{"compound": "K₃CaPu₂O₉", "space_group": "Cm, monoclinic", "method": "r2SCAN+U", "mean Bader basin volume V_Bader of K [Å³]": 18.4, "mean Bader basin volume V_Bader of Ca [Å³]": 11.6, "mean Bader basin volume V_Bader of Pu [Å³]": 13.5, "mean Bader basin volume V_Bader of O [Å³]": 15.3}
{"compound": "C₂₀H₆F₁₂O₁₂S₄", "space_group": "P-1, triclinic", "method": "r2SCAN+rVV10 shifted to the HSE06 gap", "calculated offset of the absorption onset above the band gap [eV]": 0.00, "threshold energy for direct absorption of 10 per micrometer [eV]": 3.10, "direct contribution to the absorption coefficient at 589 nm [per μm]": 0.00, "ideal PCE at 0.5 μm absorber thickness (direct transitions only) [%]": 2.3}
{"compound": "CsNaMg₂Sb₂", "space_group": "P4mm, tetragonal", "method": "r2SCAN+rVV10", "5p-projected electron count per Cs site in the occupied bands": 6.0, "occupied Cs 5p band center relative to the valence band maximum [eV]": -9.26, "5s-projected electron count per Sb site in the occupied bands": 1.8, "occupied Sb 5s band center relative to the valence band maximum [eV]": -8.42, "5p-projected electron count per Sb site in the occupied bands": 4.8, "occupied Sb 5p band center relative to the valence band maximum [eV]": -1.49}
{"compound": "SrIr₆In₆", "space_group": "Immm, orthorhombic", "method": "DFT (r2SCAN)", "ratio of absorption cross-section to particle volume for a small sphere suspended in water at wavelengths of 400 to 700 nm [μm²/μm³]": 21, "ratio of absorption cross-section to particle volume for a small sphere suspended in water at wavelengths of 700 to 1350 nm [μm²/μm³]": 5.4}